First-principles data

| Crystal | Case | Method | Remark | ¹⁷O quadrupolar coupling constant C_Q [MHz] |
|---|---|---|---|---|
| Ga-Zn-O in the amorphous phase (Ga:Zn at. ratio 1:5) | O atom (bonded to 4 Zn; to 3 Zn without the defect; 3.90 Å from the defect) at an O vacancy (charge +2; the missing O was bonded to 1 Ga and 3 Zn; nearest metals Zn at 2.3 Å, Zn at 2.4 Å, Ga at 2.7 Å, Zn at 2.7 Å and Zn at 3.2 Å) | LAK on r²SCAN geometries | such values missed their lab check; a learned potential made the glass | -2.55 |
| amorphous In-Ga-Zn oxide (In:Ga:Zn = 5:1:3) | O atom (bonded to 3 In and 1 Zn; 2.76 Å from the defect) at interstitial H (charge +1; as a hydroxyl; nearest metals Zn at 2.4 Å, In at 2.7 Å, In at 2.9 Å, In at 2.9 Å and In at 2.9 Å) | HSE06 on r²SCAN geometries | such values missed their lab check; a learned potential made the glass; includes a lasting rearrangement of the glass | 3.37 |
| a-InGaZnO<sub>4</sub> (low density, 5.24 g/cc) | O atom (bonded to 1 In and 2 Ga; to 1 In, 2 Ga and 1 Zn without the defect; 3.62 Å from the defect) at an O vacancy holding one H (charge +1; as H on metal; the missing O was bonded to 2 In and 2 Zn; nearest metals Zn at 1.7 Å, In at 2.3 Å, Zn at 2.4 Å, In at 2.8 Å and Zn at 4.3 Å) | HSE06 on r²SCAN geometries | such values missed their lab check; a learned potential made the glass; includes a lasting rearrangement of the glass | 4.07 |
| amorphous 4:2:3 indium-gallium-zinc oxide | O atom (bonded to 1 Ga and 3 Zn; 3.77 Å from the defect) at interstitial H (charge -1; as a hydroxyl; nearest metals Ga at 2.4 Å, Zn at 2.6 Å, Zn at 2.8 Å, In at 2.9 Å and Ga at 3.0 Å) | HSE06 on r²SCAN geometries | such values missed their lab check; a learned potential made the glass; metals trap two of the electrons, and in HSE06 such forms are almost never as stable as charge +1; the sign means little, as η is near 1 | -3.42 |